First-principles data

We ran SCAN+rVV10 on the (11-20) surface of Li2BaCaP2 [P-3m1] (11.0 Å film) and found that its calculated energy gap is 1.4 eV. We ran r2SCAN+rVV10 on Pt substituting for Ni (4-fold site) in AuNi5Te8 [I-4m2] (1 in 10) and found that its substitutional energy is -0.3 eV. We ran DFT-HSE06 on Se substituting for Te in Ag2CdSnTe4 [I-42m] (1 in 16) and found that its calculated maximum gap around the Fermi energy is 0.562 eV and its calculated HOMO-LUMO energy gap ΔE$_{HL}$ is 0.562 eV. When Ag incorporated on the Mg sublattice in MgTe$_4$Y$_2$ [No. 141] (1 in 4) is calculated with rMS-RPBEl (remark: doubtful: it includes the strain energy of another functional's geometry), the substitutional energy is 2.2 eV. We ran DFT-r2SCAN on Cl$_6$CsMnV [No. 149] and found that its largest on-site spin moment is 4.525 μ_B. We ran N12 on Hf incorporated on the Ti sublattice in Mo$_2$Ti [No. 139] (1 in 9) (remark: doubtful: it includes the strain energy of another functional's geometry) and found that its substitutional energy is 0.2 eV. When Sn incorporated on the Al sublattice in Al$_2$LaPt$_3$ [No. 191] (1 in 12) is calculated with DFT-HSE06, the D(E) averaged from about 0.4 eV below to about 0.4 eV above E$_F$ is 0.299 states/eV per atom. Experimentally, FeHO5S (Pnma) has an ordered moment of 4.55 μB (for Fe, 4.2 K, neutron powder diffraction). When tavorite-type FeHO$_5$S is calculated with DFT-PBEsol (remark: not the ground state; doubtful: the moment doesn't fit the electron count, so bands are partly filled on this k-mesh), the D(E) averaged from about 0.4 eV below to about 0.4 eV above E$_F$ is 0.362 states/eV per atom, the spin polarisation in the vicinity of the Fermi level is -69.12 % and the largest on-site spin moment is 3.858 μ_B.